{"compound": "Pb2ZrTiO6", "space_group": "P4mm", "method": "HSE06", "calculated band gap [eV]": 3.5}
{"compound": "PtSSe", "system": "2D sheet", "method": "WC", "calculated band gap [eV]": 1.5}
{"compound": "Au3Ag2Cu2In2", "space_group": "P3m1", "method": "PBEsol", "calculated band gap [eV]": 0.0}
{"compound": "Pb2STe", "space_group": "P4/mmm, no. 123", "method": "PBE", "remark": "doubtful: the gap is so narrow that the bands may be crossed or inverted", "calculated band gap [eV]": 0.1}
{"compound": "Sn5S3Se7", "space_group": "P3m1, no. 156", "system": "(0001) plane strained biaxially by +1.5%", "method": "LDA", "calculated band gap [eV]": 0.2}
{"compound": "PbTaCSn", "space_group": "Pmm2", "method": "LAK", "calculated band gap [eV]": 0.0}
{"compound": "VSe2", "space_group": "P-3m1", "system": "+2.25% biaxial strain in the (0001) plane", "method": "HSEsol", "calculated band gap [eV]": 0.0}
{"compound": "SiO2", "space_group": "C2221", "method": "HSE06@PBE", "calculated band gap [eV]": 7.5, "measured": "SiO2 (phase not stated): band gap = 8.8 eV"}